NaMgAsO4 in Pnma | r²SCAN shifted to the HSE06 gap | n<sub>a</sub>(589 nm): 1.66 | refractive index along the b axis at 589 nm: 1.65 | refractive index along the c axis at 589 nm: 1.70
Cs₃Y₂USe₆ in C2/m | r²SCAN+rVV10 shifted to the HSE06 gap | refractive index at 589 nm in a direction 34° from the b axis: 2.10 | refractive index at 589 nm for light polarized at 34° to a: 2.11 | refractive index at 589 nm normal to the ab plane: 2.20
FeMoO₄ in P2/c, No. 13 | r²SCAN+U shifted to the HSE06 gap | refractive index along the b axis at 589 nm: 2.44 | n (λ = 589 nm, E at 17° to c): 2.75 | refractive index at 589 nm for light polarized at 17° to a: 3.03
BaZr(AsO<sub>4</sub>)<sub>2</sub> in P-3 | r²SCAN shifted to the HSE06 gap | ordinary index n<sub>o</sub> at 589 nm (E ⊥ c): 1.76 | refractive index along the c axis at 589 nm: 1.80
K<sub>2</sub>MoBr<sub>6</sub> in I4/m | r²SCAN+U+rVV10 shifted to the HSE06 gap | ordinary index n<sub>o</sub> at 589 nm (E ⊥ c): 1.33 | refractive index along the c axis at 589 nm: 2.00
FeIn<sub>3</sub>Ti<sub>2</sub>O<sub>10</sub> in P2<sub>1</sub> | r²SCAN+U shifted to the HSE06 gap | refractive index at 589 nm normal to the ab plane: 2.22 | refractive index along the b axis at 589 nm: 2.26 | n<sub>a</sub>(589 nm): 2.36
CaV<sub>4</sub>O<sub>10</sub> in Pmm2 | r²SCAN+U shifted to the HSE06 gap | n<sub>a</sub>(589 nm): 2.23 | refractive index along the b axis at 589 nm: 2.33 | refractive index along the c axis at 589 nm: 2.20
ordered FrGa<sub>0.5</sub>Al<sub>0.5</sub>Se<sub>2</sub> in C2 | r²SCAN+rVV10 shifted to the HSE06 gap | RI (589 nm, ⊥ bc plane): 2.13 | refractive index along the b axis at 589 nm: 2.14 | refractive index along the c axis at 589 nm: 2.24